Relaxed structures from a DFT study of a Ge vacancy near the interface of SiO2 on Si0.75Ge0.25(110) strained to Si

They can include metastable forms and reference structures, such as a clean host or a free molecule. Learned potentials proposed many of the starting structures, and made any amorphous part.

A periodic cell (Ge23H6O73Si128, charge -3, net moment 1 μB), relaxed in r2SCAN:
230
Lattice="10.8886 0 0 0 11.5491 0 -0.1192 0.8476 31.2664" pbc="T T T"
Si 1.495 4.097 0.567
Si 1.481 0.32 0.657
Si 7.923 2.158 0.664
Si 2.856 6.034 0.704
Si 7.957 6.074 0.656
Si 1.453 7.893 0.675
Si 2.715 9.878 0.743
Si 2.885 2.203 0.801
Si 8.061 9.931 0.833
Si 6.615 0.212 0.869
Si 6.668 4.131 0.868
Si 6.698 8.029 0.875
Si 10.876 0.294 2.537
Si 9.479 2.196 2.485
Si 0.008 4.114 2.475
Si 9.479 6.018 2.489
Ge 0.002 7.944 2.591
Si 4.006 6.043 2.744
Si 3.974 9.897 2.731
Si 9.518 9.916 2.652
Si 5.332 0.244 2.799
Si 4.025 2.178 2.815
Ge 5.388 4.12 2.847
Ge 5.383 7.985 2.831
Si 8.143 2.189 4.501
Si 1.267 4.157 4.516
Si 8.184 6.036 4.528
Si 1.219 0.255 4.582
Si 6.766 0.283 4.64
Si 1.282 7.927 4.64
Ge 8.161 9.892 4.639
Ge 2.595 2.19 4.684
Si 6.834 4.125 4.706
Si 2.663 6.035 4.653
Si 6.798 7.932 4.727
Ge 2.632 9.887 4.678
Ge 9.456 2.167 6.513
Ge -0.022 4.147 6.533
Si 9.473 6.079 6.504
Si 5.446 0.247 6.591
Si 10.82 0.222 6.551
Ge 4.074 2.209 6.628
Si 5.452 4.161 6.613
Si 4.003 6.025 6.616
Si 5.4 7.924 6.635
Si 10.851 7.967 6.586
Si 4.078 9.876 6.608
Si 9.475 9.856 6.63
Si 6.803 0.246 8.514
Ge 1.367 0.268 8.483
Si 8.096 2.207 8.494
Si 1.405 4.197 8.473
Ge 8.067 6.039 8.455
Si 1.382 7.91 8.472
Si 2.719 9.842 8.538
Si 8.07 9.816 8.545
Si 2.696 2.246 8.569
Si 6.695 4.09 8.601
Si 6.603 7.921 8.676
Ge 2.91 6.057 8.793
Si 9.521 2.216 10.386
Si 4.102 2.272 10.45
Si 0.045 4.112 10.391
Ge 9.557 6.066 10.393
Si 0.052 8.015 10.418
Si 9.524 9.882 10.408
Si -0.04 11.822 10.431
Ge 5.38 11.798 10.438
Ge 5.185 4.434 10.482
Si 4.075 9.791 10.482
Si 5.121 7.684 10.615
Si 3.044 6.205 11.959
Si 1.52 4.293 12.24
Si 2.709 2.249 12.337
Si 8.143 2.221 12.296
Si 6.75 4.09 12.307
Si 1.437 7.952 12.345
Si 1.376 11.854 12.334
Ge 8.119 6.047 12.365
Si 6.698 7.978 12.379
Si 2.708 9.928 12.392
Ge 8.148 9.875 12.361
Si 6.804 11.843 12.367
Ge 9.596 2.27 14.185
Si 0.118 4.212 14.18
Ge 4.088 6.096 14.172
Si 4.088 2.205 14.255
Si 5.455 4.114 14.266
Si 9.572 6.079 14.255
Si 0.037 7.979 14.273
Si 9.531 9.86 14.32
Ge 0.038 11.799 14.315
Si 5.443 11.848 14.29
Si 5.452 8.031 14.377
Si 4.066 9.932 14.353
Si 1.495 4.128 16.098
Si 2.811 2.189 16.217
Ge 8.254 2.233 16.208
Si 6.771 4.118 16.206
Si 2.788 6.051 16.178
Ge 8.122 6.075 16.161
Si 8.125 9.922 16.219
Si 6.806 11.852 16.211
Ge 1.352 7.981 16.302
Si 2.747 9.94 16.347
Si 1.388 11.865 16.303
Si 6.728 8.04 16.363
Si 0.225 4.212 18.012
Si 9.553 5.956 18.021
Si 9.699 2.349 18.131
Si 4.072 6.004 18.134
Si 9.448 9.991 18.13
Si 4.157 2.203 18.164
Si 5.491 4.132 18.174
Si 10.707 7.993 18.194
Si 0.001 11.836 18.223
Si 5.494 11.813 18.169
Si 5.324 7.96 18.327
Si 4.032 9.992 18.351
H 3.259 2.196 19.363
O 8.683 2.769 19.38
O 8.667 5.524 19.365
O 1.07 4.348 19.456
O 3.157 5.981 19.522
O 8.569 10.118 19.544
O 6.457 11.745 19.526
O 6.427 4.133 19.557
O 0.871 11.612 19.624
O 6.123 7.671 19.784
O 3.155 10.292 19.755
Si 8.003 4.146 19.899
Si 1.949 5.353 20.371
Si 7.456 10.866 20.427
Si 0.311 7.934 20.466
Si 1.79 10.661 20.551
O 1.065 6.572 20.97
O 1.086 9.271 20.999
H 9.889 7.947 21.153
Si 6.143 8.199 21.295
O 6.691 9.722 21.294
O 8.261 4.138 21.482
O 8.11 11.891 21.507
O 2.525 4.532 21.642
O 4.668 8.231 21.993
O 1.958 11.455 21.96
O 7.013 7.226 22.29
O 3.102 2.115 22.573
O 4.971 3.982 22.562
Si 3.37 3.706 22.706
Si 8.734 4.6 22.927
Si 7.717 0.828 22.991
O 6.623 2.008 23.008
O 9.206 6.156 23.023
Si 2.099 0.987 23.145
O 9.976 3.711 23.437
Si 8.124 7.278 23.481
Si 6.098 3.414 23.591
Si 4.486 8.343 23.593
O 0.721 1.683 23.652
O 8.456 8.872 23.659
O 9.05 1.263 23.776
O 7.385 4.37 23.824
O 7.037 11.161 23.781
O 3.262 9.313 23.963
H 0.452 9.611 24.107
Si 10.218 2.293 24.179
O 2.947 4.069 24.242
O 4.129 6.876 24.205
O 5.858 8.913 24.257
Si 7.262 9.711 24.41
O 2.705 11.786 24.455
O 0.847 9.913 24.927
O 5.344 3.268 25.03
O 7.823 6.858 25.04
Si 2.428 10.269 24.968
Si 3.896 3.803 25.539
Si 3.604 6.703 25.734
O 10.117 2.546 25.784
O 2.002 6.946 25.827
O 7.631 9.932 25.968
O 10.274 7.146 26.123
O 9.043 4.881 26.33
O 4.013 5.238 26.291
Si 8.796 6.481 26.288
O 3.248 2.691 26.497
O 2.894 10.057 26.506
H 6.689 12.251 26.487
O 4.355 7.85 26.575
Si 0.8 7.062 26.906
Si 9.456 3.448 26.962
Si 6.797 10.885 26.999
O 5.34 10.252 27.174
Si 4.082 9.277 27.29
O 8.132 2.797 27.639
O 8.115 7.048 27.635
O 1.368 1.331 27.796
Si 2.649 2.3 27.941
O 0.878 5.792 27.883
O 1.023 8.334 27.861
O 10.485 3.613 28.2
O 7.498 10.88 28.45
O 9.873 12.038 28.57
O 2.184 3.663 28.683
O 9.701 9.439 28.716
O 3.748 1.505 28.824
Si 0.8 4.494 28.822
O 3.861 8.898 28.845
O 7.378 4.958 28.902
Si 7.448 3.36 29.008
Si 7.411 6.556 29.005
Si 0.55 12.139 28.979
O 5.92 2.854 29.075
O 5.9 7.148 29.075
Si 0.381 9.194 29.056
O 1.131 10.63 29.109
Si 8.947 10.817 29.121
Si 4.793 2.075 29.927
Si 4.755 7.991 29.867
O 8.299 2.921 30.32
O 8.298 6.984 30.297
O 0.678 1.34 30.402
O 0.558 4.878 30.366
O 0.511 8.515 30.507
O 3.756 6.986 30.644
O 8.857 10.9 30.719
O 5.517 0.912 30.777
O 3.968 3.051 30.909
O 5.512 8.998 30.87
H 3.529 10.75 30.857
H 5.592 5.021 30.998

A periodic cell (Ge23H6O73Si128, charge -4), relaxed in r2SCAN:
230
Lattice="10.8886 0 0 0 11.5491 0 -0.1192 0.8476 31.2664" pbc="T T T"
Si 1.505 4.109 0.568
Si 7.974 6.091 0.644
Si 1.493 0.334 0.654
Si 7.94 2.173 0.665
Si 2.862 6.05 0.709
Si 1.46 7.91 0.677
Si 2.728 9.892 0.741
Si 2.899 2.216 0.803
Si 8.075 9.946 0.831
Si 6.631 0.228 0.876
Si 6.687 4.148 0.863
Si 6.711 8.045 0.86
Si 0.005 0.31 2.532
Si 9.496 2.212 2.486
Si 0.022 4.134 2.478
Si 9.493 6.036 2.482
Ge 0.022 7.958 2.6
Si 9.537 9.931 2.645
Si 4.024 6.058 2.743
Si 3.988 9.915 2.732
Si 5.353 0.258 2.809
Si 4.044 2.193 2.816
Ge 5.408 4.135 2.842
Ge 5.401 8.004 2.816
Si 8.167 2.202 4.506
Si 1.285 4.171 4.524
Si 8.212 6.053 4.531
Si 1.236 0.278 4.577
Si 2.672 6.059 4.646
Ge 8.192 9.909 4.642
Si 6.787 0.296 4.655
Ge 2.614 2.207 4.683
Si 6.861 4.14 4.697
Si 1.292 7.953 4.667
Si 6.826 7.952 4.704
Ge 2.649 9.908 4.681
Ge 9.474 2.18 6.525
Ge -0.012 4.165 6.539
Si 9.498 6.106 6.514
Si 10.855 0.247 6.553
Si 5.469 0.257 6.611
Ge 4.086 2.214 6.636
Si 5.477 4.157 6.601
Si 4.076 6.052 6.565
Si -0.003 7.985 6.635
Si 5.439 7.978 6.612
Si 4.08 9.903 6.62
Si 9.516 9.886 6.63
Ge 1.355 0.257 8.519
Si 6.811 0.252 8.542
Si 8.125 2.195 8.516
Si 1.347 4.129 8.532
Si 6.78 4.12 8.543
Ge 2.714 6.089 8.544
Ge 8.149 6.073 8.495
Si 2.698 2.225 8.572
Si 1.281 8.005 8.637
Si 6.753 8.008 8.571
Si 2.736 9.848 8.564
Si 8.183 9.885 8.574
Si 9.531 2.191 10.42
Ge 9.662 6.188 10.434
Si 4.024 2.207 10.504
Si -0.006 4.123 10.464
Ge 5.374 4.174 10.489
Si 5.385 7.988 10.501
Si 9.639 9.779 10.455
Si -0.031 11.788 10.493
Ge 5.381 11.788 10.473
Si 3.973 6.114 10.583
Si 3.968 9.857 10.584
Si 0.34 8.014 10.86
Si 8.133 2.195 12.324
Si 1.432 4.252 12.341
Si 2.375 6.481 12.325
Si 2.631 2.195 12.397
Si 6.798 4.114 12.406
Ge 8.172 6.065 12.379
Si 6.754 7.994 12.428
Si 2.446 9.523 12.403
Ge 8.201 9.887 12.379
Si 1.44 11.697 12.355
Si 6.797 11.819 12.402
Si 0.224 7.99 13.966
Ge 9.571 2.228 14.227
Si 0.024 4.201 14.24
Ge 3.995 6.102 14.158
Si 4.072 2.179 14.267
Si 5.386 4.125 14.287
Si 9.622 6.182 14.276
Si 9.577 9.755 14.339
Si 3.964 9.903 14.266
Ge 0.018 11.747 14.295
Si 5.389 11.794 14.295
Si 5.386 8.03 14.363
Si 1.468 4.124 16.111
Ge 8.11 6.073 16.147
Si 2.772 2.173 16.22
Ge 8.197 2.199 16.223
Si 6.749 4.116 16.202
Si 2.737 6.07 16.191
Ge 1.257 7.977 16.198
Si 8.108 9.896 16.206
Si 6.764 11.81 16.212
Si 6.696 8.022 16.341
Si 2.712 9.897 16.313
Si 1.362 11.837 16.292
Si 0.192 4.206 18.019
Si 9.524 5.958 18.025
Si 9.672 2.333 18.125
Si 4.037 5.992 18.133
Si 9.416 9.968 18.125
Si 4.125 2.187 18.162
Si 5.458 4.118 18.164
Si 10.691 7.986 18.19
Si -0.032 11.818 18.209
Si 5.449 11.788 18.165
Si 5.29 7.95 18.305
Si 3.984 9.97 18.326
H 3.23 2.188 19.367
O 8.664 2.751 19.39
O 8.642 5.511 19.376
O 6.4 4.113 19.549
O 1.027 4.343 19.477
O 3.135 5.962 19.535
O 6.411 11.729 19.532
O 8.544 10.114 19.55
O 0.829 11.604 19.627
O 3.109 10.26 19.743
O 6.107 7.679 19.767
Si 7.976 4.129 19.886
Si 1.912 5.354 20.373
Si 7.427 10.862 20.418
Si 0.265 7.932 20.464
Si 1.75 10.645 20.537
O 1.039 6.576 20.98
O 1.038 9.27 21.019
H 9.861 7.937 21.19
Si 6.129 8.197 21.275
O 6.675 9.72 21.309
O 8.218 4.12 21.48
O 8.08 11.891 21.504
O 2.488 4.537 21.658
O 1.947 11.447 21.949
O 4.656 8.221 21.985
O 6.996 7.223 22.281
O 3.084 2.116 22.58
O 4.948 3.986 22.567
Si 3.345 3.71 22.703
Si 8.712 4.591 22.91
Si 7.693 0.827 22.982
O 6.593 2.003 23.012
O 9.19 6.145 23.013
Si 2.08 0.978 23.128
O 9.958 3.708 23.426
Si 8.114 7.276 23.459
O 0.698 1.67 23.641
Si 6.081 3.416 23.584
Si 4.48 8.337 23.581
O 8.446 8.869 23.65
O 9.02 1.268 23.778
O 7.372 4.365 23.827
O 7.021 11.162 23.786
O 3.257 9.306 23.961
H 0.452 9.605 24.094
Si 10.2 2.29 24.164
O 2.932 4.069 24.248
O 4.125 6.872 24.204
O 5.846 8.909 24.256
Si 7.251 9.707 24.397
O 2.683 11.782 24.447
O 0.842 9.891 24.924
O 5.336 3.274 25.031
O 7.821 6.859 25.027
Si 2.42 10.263 24.958
Si 3.888 3.806 25.535
Si 3.601 6.704 25.73
O 10.115 2.548 25.774
O 2 6.952 25.827
O 7.622 9.924 25.959
O 10.272 7.149 26.122
O 9.043 4.886 26.329
O 4.002 5.239 26.294
Si 8.792 6.485 26.274
O 3.254 2.692 26.503
O 2.894 10.057 26.498
H 6.678 12.247 26.47
O 4.354 7.848 26.576
Si 0.798 7.067 26.903
Si 9.46 3.452 26.952
Si 6.794 10.883 26.986
O 5.339 10.25 27.186
Si 4.078 9.277 27.285
O 8.138 2.801 27.638
O 8.109 7.053 27.62
O 1.378 1.335 27.795
Si 2.657 2.306 27.944
O 0.88 5.798 27.883
O 1.02 8.338 27.861
O 10.491 3.617 28.192
O 7.505 10.895 28.433
O 9.882 12.048 28.563
O 2.187 3.669 28.685
O 9.704 9.449 28.715
O 3.754 1.514 28.833
Si 0.803 4.499 28.82
O 3.855 8.897 28.842
O 7.385 4.964 28.899
Si 7.457 3.367 29.005
Si 7.413 6.564 28.994
Si 0.557 12.146 28.977
O 5.93 2.86 29.074
O 5.9 7.149 29.069
Si 0.382 9.201 29.056
O 1.135 10.636 29.106
Si 8.95 10.829 29.111
Si 4.803 2.087 29.932
Si 4.762 8.001 29.863
O 8.31 2.931 30.317
O 8.305 6.999 30.281
O 0.688 1.35 30.398
O 0.566 4.883 30.366
O 0.516 8.526 30.508
O 3.773 7.001 30.658
O 8.859 10.919 30.707
O 5.527 0.928 30.787
O 5.532 9.015 30.848
O 3.98 3.071 30.908
H 3.538 10.762 30.852
H 5.61 5.032 30.994

A periodic cell (Ge23H6O73Si128, charge -4), relaxed in r2SCAN:
230
Lattice="10.8886 0 0 0 11.5491 0 -0.1192 0.8476 31.2664" pbc="T T T"
Si 1.513 4.11 0.571
Si 1.496 0.332 0.657
Si 7.944 2.175 0.662
Si 2.878 6.045 0.705
Si 7.982 6.088 0.653
Si 1.47 7.903 0.691
Si 2.732 9.889 0.743
Si 2.902 2.215 0.8
Si 8.08 9.944 0.836
Si 6.638 0.228 0.872
Si 6.69 4.148 0.867
Si 6.719 8.042 0.871
Si 0.008 0.312 2.536
Si 9.499 2.214 2.484
Si 0.032 4.13 2.482
Si 9.499 6.031 2.488
Ge 0.022 7.957 2.605
Si 4.022 6.056 2.747
Si 3.997 9.912 2.728
Si 9.541 9.933 2.651
Si 5.354 0.259 2.8
Si 4.048 2.195 2.813
Ge 5.412 4.137 2.847
Ge 5.404 7.997 2.824
Si 8.163 2.204 4.504
Si 1.293 4.176 4.527
Si 8.206 6.05 4.529
Si 1.25 0.28 4.575
Si 6.786 0.299 4.646
Ge 8.186 9.907 4.64
Ge 2.625 2.212 4.686
Si 6.854 4.139 4.711
Si 2.695 6.051 4.671
Si 1.31 7.941 4.65
Si 6.82 7.948 4.72
Ge 2.655 9.906 4.675
Si 10.859 0.248 6.544
Ge 9.477 2.184 6.518
Ge 0.006 4.162 6.549
Si 9.503 6.093 6.501
Si 5.458 0.264 6.595
Ge 4.091 2.232 6.642
Si 5.472 4.184 6.62
Si 4.024 6.049 6.649
Si 5.432 7.945 6.63
Si -0.004 7.977 6.599
Si 4.096 9.889 6.609
Si 9.524 9.884 6.618
Ge 8.087 6.066 8.44
Ge 1.392 0.279 8.489
Si 6.808 0.27 8.523
Si 8.096 2.232 8.491
Si 1.427 4.222 8.505
Si 1.411 7.912 8.497
Si 2.741 9.847 8.545
Si 8.122 9.868 8.518
Si 2.707 2.266 8.586
Si 6.707 4.124 8.611
Si 6.683 7.994 8.639
Ge 2.968 6.073 8.883
Si 9.511 2.209 10.387
Si 0.031 4.099 10.403
Ge 9.557 6.062 10.392
Si 0.052 8.011 10.427
Si 9.534 9.886 10.411
Si -0.033 11.822 10.43
Ge 5.353 11.81 10.438
Si 4.113 2.32 10.463
Ge 5.156 4.539 10.472
Si 5.195 7.633 10.48
Si 4.128 9.748 10.464
Si 2.914 6.075 11.955
Si 2.69 2.229 12.335
Si 8.113 2.226 12.289
Si 6.727 4.108 12.294
Si 1.427 4.232 12.311
Si 6.683 7.983 12.313
Si 1.39 11.811 12.325
Ge 8.107 6.055 12.36
Si 1.416 7.896 12.362
Si 2.714 9.865 12.361
Ge 8.138 9.871 12.357
Si 6.789 11.839 12.358
Ge 4.033 6.069 14.138
Ge 9.548 2.233 14.197
Si 0.045 4.168 14.226
Si 4.071 2.188 14.251
Si 5.427 4.105 14.255
Si 9.545 6.069 14.261
Si 0.007 7.972 14.279
Si 5.423 8 14.32
Si 9.506 9.85 14.324
Si 4.048 9.906 14.334
Ge 0.027 11.777 14.3
Si 5.42 11.827 14.281
Si 1.471 4.113 16.109
Si 2.79 2.175 16.213
Ge 8.209 2.198 16.215
Si 6.743 4.099 16.199
Si 2.769 6.037 16.176
Ge 8.089 6.06 16.161
Si 8.087 9.9 16.217
Si 6.764 11.824 16.217
Ge 1.328 7.964 16.302
Si 6.683 8.017 16.331
Si 2.726 9.921 16.331
Si 1.369 11.85 16.294
Si 0.198 4.195 18.016
Si 9.525 5.94 18.017
Si 9.671 2.329 18.123
Si 4.041 5.983 18.137
Si 9.418 9.973 18.122
Si 4.13 2.186 18.163
Si 5.466 4.114 18.169
Si 10.678 7.977 18.196
Si -0.024 11.818 18.21
Si 5.457 11.793 18.169
Si 5.291 7.942 18.31
Si 4.003 9.972 18.338
H 3.234 2.187 19.365
O 8.664 2.747 19.385
O 8.645 5.505 19.37
O 1.029 4.337 19.474
O 3.14 5.95 19.539
O 8.549 10.114 19.546
O 6.42 11.728 19.531
O 6.403 4.113 19.556
O 0.839 11.599 19.62
O 3.126 10.271 19.744
O 6.097 7.669 19.776
Si 7.979 4.125 19.891
Si 1.916 5.342 20.377
Si 7.432 10.859 20.423
Si 0.282 7.928 20.466
Si 1.764 10.649 20.539
O 1.042 6.567 20.977
O 1.063 9.262 20.994
H 9.866 7.94 21.164
Si 6.119 8.194 21.285
O 6.677 9.713 21.303
O 8.235 4.116 21.48
O 8.081 11.89 21.505
O 2.483 4.521 21.66
O 1.961 11.456 21.938
O 4.644 8.233 21.99
O 6.979 7.216 22.291
O 3.09 2.108 22.591
O 4.944 3.987 22.567
Si 3.343 3.702 22.712
Si 8.715 4.593 22.914
Si 7.693 0.831 22.985
O 6.591 2.006 23.009
O 9.184 6.151 23.005
Si 2.077 0.973 23.133
O 9.962 3.717 23.436
Si 8.104 7.272 23.465
O 0.699 1.68 23.631
Si 6.078 3.418 23.586
Si 4.465 8.342 23.588
O 8.432 8.865 23.646
O 9.018 1.281 23.774
O 7.369 4.369 23.821
O 7.019 11.165 23.783
O 3.226 9.286 23.976
Si 10.203 2.293 24.167
O 4.125 6.871 24.205
O 2.928 4.07 24.251
O 5.833 8.921 24.254
Si 7.244 9.71 24.397
O 2.676 11.782 24.456
H 0.418 9.17 24.743
O 0.802 10.043 24.837
O 5.333 3.281 25.032
O 7.833 6.856 25.035
Si 2.4 10.267 24.963
Si 3.883 3.806 25.542
Si 3.607 6.71 25.736
O 10.12 2.547 25.776
O 2.003 6.979 25.833
O 7.626 9.921 25.955
O 10.292 7.172 26.114
O 9.081 4.895 26.33
O 3.991 5.241 26.298
Si 8.811 6.491 26.28
O 3.251 2.689 26.503
O 2.887 10.036 26.497
H 6.715 12.254 26.473
O 4.371 7.849 26.574
Si 0.808 7.051 26.925
Si 9.467 3.451 26.957
Si 6.804 10.887 26.984
O 5.336 10.273 27.149
Si 4.09 9.282 27.28
O 8.135 2.812 27.626
O 8.136 7.058 27.628
O 1.381 1.322 27.795
Si 2.66 2.292 27.947
O 0.883 5.764 27.866
O 1.022 8.317 27.886
O 10.492 3.599 28.202
O 7.505 10.874 28.434
O 9.882 12.037 28.558
O 2.191 3.653 28.69
O 9.707 9.439 28.715
O 3.763 1.502 28.827
Si 0.806 4.478 28.83
O 3.88 8.912 28.837
O 7.384 4.97 28.881
Si 7.454 3.373 29
Si 7.425 6.568 28.999
Si 0.557 12.137 28.98
O 5.927 2.864 29.061
O 5.916 7.163 29.06
Si 0.381 9.193 29.076
O 1.135 10.627 29.107
Si 8.951 10.819 29.115
Si 4.809 2.083 29.928
Si 4.774 8.006 29.863
O 8.308 2.937 30.308
O 8.316 6.992 30.286
O 0.687 1.343 30.398
O 0.569 4.886 30.365
O 0.509 8.524 30.526
O 3.771 7.003 30.635
O 8.863 10.912 30.708
O 5.543 0.926 30.774
H 3.536 10.759 30.848
O 3.983 3.063 30.901
O 5.54 9.012 30.856
H 5.618 5.037 30.993

A periodic cell (Ge23H6O73Si128, charge -3, net moment 1 μB), relaxed in r2SCAN:
230
Lattice="10.8886 0 0 0 11.5491 0 -0.1192 0.8476 31.2664" pbc="T T T"
Si 1.499 4.095 0.566
Si 1.481 0.318 0.654
Si 7.926 2.158 0.657
Si 2.86 6.032 0.699
Si 7.96 6.072 0.655
Si 1.453 7.891 0.682
Si 2.716 9.875 0.741
Si 2.888 2.199 0.796
Si 8.063 9.929 0.832
Si 6.619 0.211 0.865
Si 6.67 4.13 0.864
Si 6.7 8.028 0.874
Si 10.877 0.293 2.534
Si 9.48 2.195 2.48
Si 0.01 4.112 2.473
Si 9.481 6.016 2.488
Ge 0.003 7.942 2.595
Si 9.521 9.915 2.65
Si 4.007 6.041 2.739
Si 3.976 9.896 2.728
Si 5.334 0.243 2.795
Si 4.026 2.176 2.811
Ge 5.39 4.119 2.843
Ge 5.385 7.983 2.828
Si 8.144 2.188 4.497
Si 1.269 4.155 4.514
Si 8.185 6.034 4.526
Si 1.22 0.254 4.579
Si 6.768 0.282 4.636
Si 2.665 6.033 4.649
Si 1.284 7.926 4.641
Ge 8.162 9.89 4.637
Ge 2.597 2.189 4.681
Si 6.835 4.123 4.703
Si 6.8 7.93 4.725
Ge 2.634 9.887 4.675
Si 10.82 0.221 6.548
Ge 9.457 2.167 6.51
Ge -0.021 4.146 6.531
Si 9.474 6.078 6.503
Si 5.447 0.245 6.587
Ge 4.075 2.208 6.625
Si 5.453 4.159 6.61
Si 4.005 6.023 6.611
Si 5.402 7.923 6.631
Si 10.852 7.965 6.586
Si 4.079 9.875 6.605
Si 9.476 9.855 6.627
Si 6.804 0.245 8.511
Ge 1.367 0.266 8.48
Si 8.096 2.206 8.491
Si 1.407 4.196 8.471
Ge 8.067 6.037 8.453
Si 1.384 7.908 8.471
Si 2.719 9.84 8.535
Si 8.071 9.815 8.542
Si 2.696 2.244 8.566
Si 6.694 4.089 8.599
Si 6.603 7.921 8.673
Ge 2.914 6.056 8.788
Si 9.521 2.214 10.383
Si 4.102 2.268 10.446
Si 0.045 4.111 10.388
Ge 9.556 6.064 10.391
Si 0.052 8.012 10.416
Si 9.524 9.879 10.406
Si -0.041 11.819 10.427
Ge 5.38 11.795 10.434
Ge 5.181 4.431 10.48
Si 4.076 9.789 10.478
Si 5.119 7.682 10.61
Si 3.043 6.2 11.962
Si 1.52 4.29 12.238
Si 2.709 2.245 12.333
Si 8.141 2.22 12.292
Si 6.747 4.088 12.304
Si 1.437 7.948 12.343
Si 1.375 11.85 12.331
Ge 8.117 6.045 12.362
Si 6.695 7.976 12.376
Si 2.708 9.925 12.387
Ge 8.147 9.872 12.359
Si 6.804 11.841 12.363
Ge 9.596 2.268 14.18
Si 0.117 4.21 14.176
Ge 4.088 6.093 14.174
Si 4.087 2.202 14.252
Si 5.453 4.11 14.264
Si 9.57 6.077 14.251
Si 0.036 7.976 14.271
Si 4.065 9.93 14.349
Si 9.529 9.857 14.318
Ge 0.036 11.796 14.31
Si 5.442 11.845 14.286
Si 5.451 8.029 14.375
Si 1.492 4.125 16.095
Si 2.808 2.186 16.213
Ge 8.255 2.232 16.203
Si 6.77 4.114 16.203
Si 2.784 6.049 16.178
Ge 8.121 6.071 16.158
Si 8.125 9.919 16.218
Si 6.81 11.85 16.204
Ge 1.347 7.978 16.301
Si 2.744 9.937 16.34
Si 1.385 11.862 16.298
Si 6.727 8.037 16.362
Si 0.222 4.209 18.009
Si 9.55 5.952 18.019
Si 9.697 2.344 18.128
Si 4.069 6 18.133
Si 9.445 9.988 18.131
Si 4.156 2.199 18.158
Si 5.489 4.128 18.171
Si 10.702 7.988 18.195
Si 0.001 11.832 18.221
Si 5.497 11.812 18.159
Si 5.32 7.957 18.325
Si 4.036 9.993 18.338
H 3.261 2.189 19.359
O 8.681 2.765 19.376
O 8.662 5.519 19.363
O 1.069 4.345 19.452
O 3.157 5.974 19.523
O 8.564 10.117 19.544
O 6.453 11.741 19.52
O 6.423 4.128 19.554
O 0.876 11.613 19.617
O 3.171 10.307 19.742
O 6.107 7.671 19.789
Si 8 4.141 19.895
Si 1.944 5.349 20.369
Si 7.45 10.866 20.426
Si 0.316 7.937 20.465
Si 1.802 10.665 20.541
O 1.061 6.567 20.967
O 1.114 9.265 20.971
H 9.899 7.963 21.159
Si 6.126 8.203 21.298
O 6.684 9.722 21.295
O 8.257 4.132 21.479
O 8.098 11.895 21.505
O 2.515 4.526 21.642
O 1.981 11.463 21.943
O 4.649 8.245 21.994
O 6.987 7.224 22.297
O 3.103 2.114 22.587
O 4.962 3.99 22.565
Si 3.362 3.706 22.708
Si 8.728 4.6 22.922
Si 7.707 0.834 22.988
O 6.607 2.01 23.007
O 9.191 6.16 23.014
Si 2.092 0.982 23.139
O 9.974 3.722 23.439
Si 8.107 7.277 23.478
O 0.714 1.688 23.633
Si 6.09 3.419 23.59
Si 4.465 8.349 23.595
O 8.435 8.869 23.66
O 9.034 1.281 23.773
O 7.38 4.371 23.822
O 7.029 11.168 23.782
O 3.225 9.292 23.979
Si 10.216 2.296 24.17
O 2.938 4.077 24.244
O 4.124 6.876 24.205
O 5.834 8.928 24.258
Si 7.245 9.716 24.407
O 2.69 11.789 24.46
H 0.4 9.198 24.793
O 0.802 10.069 24.828
O 5.338 3.28 25.032
O 7.827 6.855 25.044
Si 2.401 10.276 24.967
Si 3.886 3.807 25.539
Si 3.605 6.708 25.736
O 10.123 2.547 25.778
O 2 6.972 25.834
O 7.618 9.93 25.966
O 10.287 7.167 26.118
O 9.074 4.891 26.335
O 3.993 5.24 26.297
Si 8.806 6.486 26.287
O 3.243 2.691 26.497
O 2.879 10.034 26.502
H 6.693 12.257 26.486
O 4.366 7.848 26.577
Si 0.805 7.044 26.925
Si 9.463 3.445 26.957
Si 6.79 10.89 26.995
O 5.326 10.27 27.166
Si 4.08 9.278 27.285
O 8.13 2.805 27.627
O 8.132 7.05 27.637
O 1.372 1.318 27.794
Si 2.652 2.288 27.939
O 0.879 5.76 27.871
O 1.015 8.314 27.883
O 10.485 3.592 28.205
O 7.492 10.877 28.446
O 9.871 12.033 28.564
O 2.184 3.645 28.692
O 9.695 9.435 28.713
O 3.754 1.495 28.819
Si 0.799 4.471 28.827
O 3.864 8.899 28.842
O 7.376 4.96 28.894
Si 7.447 3.362 28.999
Si 7.417 6.558 29.003
Si 0.548 12.132 28.976
O 5.921 2.854 29.068
O 5.908 7.153 29.07
Si 0.37 9.188 29.069
O 1.125 10.622 29.111
Si 8.941 10.815 29.117
Si 4.797 2.07 29.922
Si 4.759 7.993 29.864
O 8.299 2.923 30.311
O 8.304 6.982 30.296
O 0.676 1.335 30.399
O 0.558 4.875 30.365
O 0.495 8.515 30.521
O 3.758 6.986 30.638
O 8.856 10.899 30.714
O 5.524 0.909 30.771
O 3.971 3.045 30.905
O 5.514 8.998 30.869
H 3.528 10.746 30.854
H 5.594 5.022 30.994
